DFT results

amorphous Al₂O₃ with 7.2 OH per 100 Å² of surface, tricarbonyl(cycloheptatriene)molybdenum adsorbed on a full inhibitor layer of acetic acid (bound by AcOH + OH* → C2H3O2* + H2O; 5.4 per nm²), less one molecule per cell,, 1.11 nm² surface unit cell, gas-phase pressure of 10 Pa by transition-state theory on rev-vdW-DF2//r2SCAN+rVV10 (remark: not checked against measurements; one patch of a glass that a learned potential made; the reference layer relaxed to a lower form; the slab has a lower form; with estimated vibrations) => log10 θ_eq of the intact molecule at 250 °C, neglecting reactions -7.8
SiH3(NiPr2) adsorbed on 4H-SiC(0001), with one H on each top Si atom, coverage 1.02 per nm², intact by rev-vdW-DF2//r2SCAN+rVV10 (remark: not checked against measurements) => adsorption energy (negative if bound) -0.41 eV
CH₃N(CH₃)CH₂CHN(CH₃)CH₃(a) → CH₃N(CH₃)CH₂CN(CH₃)CH₃(a) + H(a) on the Co(0001) facet by harmonic transition-state theory on r2SCAN+rVV10//rev-vdW-DF2 (remark: the same calculation in rev-vdW-DF2 missed its lab check on barriers) => log10(k_1/s⁻¹), forward step, T = 200 °C 7.7, log10(k_1/s⁻¹), forward step, T = 300 °C 8.6, log10(k_1/s⁻¹), forward step, T = 400 °C 9.3, log10 of the backward rate constant in site⁻¹ s⁻¹ at 300 °C and unit coverages 7.7
tetragonal (P42/nmc) Hf0.5Zr0.5O2 with Lu on 12.5% of the cation sites and Nb on 12.5% of the cation sites, stress-free, one quasi-random Hf12Zr12Lu4Nb4O64 cell by r2SCAN meta-GGA (remark: not checked against measurements) => average ion-clamped dielectric constant ε_∞ 4.94
monoclinic HfO2 (space group P21/c), C on O's site, on the O site with 3 Hf neighbours at a mean 2.08 Å, net spin 0 μB at charge +2 and 1 μB at charge +1, in a metastable form at charge +2 by HISS (remark: one charge is never the lowest (negative U); the spin is unsure; a lower electronic state was found; the host also self-traps holes; such values missed their lab check) => full width at half maximum of the emission band at 0 K for hole capture at charge +1 0.58 eV
Ru(EtCp)2 adsorbed on Ru(0001), with a full layer of H in fcc hollows, coverage 0.99 per nm², intact by r2SCAN+rVV10 => distortion energy of the surface on adsorption 0.00 eV, adsorbate contribution to the deformation energy 0.01 eV, interaction energy of the deformed adsorbate and surface -0.91 eV, dispersion component of the adsorption energy from the nonlocal correlation functional -0.76 eV
O₂(ads) on CH₂CHCH₂-precovered Ir(111) with a CH₂CHCH₂ areal density of 2.9 × 10^14 cm⁻², supercell area of 1.03 nm² by optB88-vdW//rev-vdW-DF2 (remark: the same calculation in rev-vdW-DF2 missed its lab check on clean surfaces) => adsorption energy E_ads (negative = bound) -1.85 eV, change in adsorbate binding energy from the clean surface (positive = weakened, negative = strengthened) -0.25 eV
amorphous phase of ZrSiO₄, reaction Zr-O + H2O → Zr-OH + H-O of one molecule with one Zr-O bond, one site picked for a low TS (d(Zr–O) = 2.09 Å, CN(attacked Zr) = 5 O, CN(leaving O) = 3 Zr, ∠Zr–O–Zr = 98° and 149° to the bond), product by r2SCAN+rVV10 (remark: a learned potential made the glass; other bonds change too; the attacked bond doesn't fully break) => attacked-Zr Bader charge 2.68 e, Bader effective charge of the departing O atom -1.33 e, partial charge (Bader) on the molecule's O -1.35 e, Bader charge q(H) of the transferred atom 0.63 e
the reactant complex of the gas-phase reaction Si(CH3)2(N(CH3)2)2 + Si(OH)2(OSiH3)2 → Si(CH3)2(N(CH3)2)(OSi(OH)(OSiH3)2) + HN(CH3)2, singlet; second reactant: a molecular model of a geminal silanol; surface modeled: silica by ωB97M-V//ωB97X-D3(BJ) (remark: not checked against measurements) => 298 K enthalpy referenced to the isolated reactants -51.5 kJ mol⁻¹
gaseous BF2Cl, name: chlorodifluoroborane by PBE0-D3(BJ)//ωB97X-D3(BJ) (remark: not checked against measurements; the ion is at best metastable) => adiabatic electron affinity EA_ad -0.08 eV, E(neutral) − E(anion) at the anion's equilibrium geometry 1.65 eV
hydrogenated amorphous silicon carbide (SiC:H) with 42% H (modelled as Si40C44H60), reaction Si-CH3 + H2 → Si-H + CH4 of one molecule with one Si-CH3 bond, at one 1.88 Å bond picked for a low transition state and for a low product, with the attacked Si bonded to 2 C and 2 Si, and the leaving C to 3 H and 1 Si at angles of 108°, 109° and 114° to the bond by rev-vdW-DF2 on r2SCAN+rVV10 geometries (remark: barely checked against measurements; the glass is a bond-switching model; other bonds change too; probably about 0.2 eV too low, to judge by coupled cluster on molecules) => reaction barrier measured from the free molecule and the empty glass 2.54 eV, barrier height from the molecule's lowest-energy configuration adjacent to the bond 2.00 eV
CHCHCHCHCH on the Ni/Si-terminated NiSi(010) surface (b < a < c setting) by RPBE//rev-vdW-DF2 (remark: the same calculation in rev-vdW-DF2 missed its lab check; the surface itself rearranges) => formation energy ΔE_f with respect to gaseous CH₄ and H₂ 6.32 eV